First-principles data

Calculations on GaHg2AgSe2S2 in Fmm2 with GGA-PBEsol yield a cell volume per atom of 25 A^3/atom.
Calculations on GaInCu2Te4 in I-42m with GGA-PBEsol yield a cell volume per atom of 28 A^3/atom.
With r²SCAN, we obtain for ZnCdPb2P3As in P1 a cell volume per atom of 26 A^3/atom.
Calculations on B4PNSb2 in R3m with HSE yield a cell volume per atom of 13 A^3/atom.
Calculations on La2S2Po in C2/m with LDA yield a cell volume per atom of 30 A^3/atom.
Calculations on Cd6TeS5 in P1 with GGA-PBEsol yield a cell volume per atom of 23 A^3/atom.
With PET-OMAD-S (machine-learned potential), we obtain for ZnNa4Sb2 in R-3m a cell volume per atom of 32 A^3/atom.
Calculations on C5P4 in R3c (at 1.5 GPa) with r2SCAN+D3(BJ) yield a cell volume per atom of 19 A^3/atom.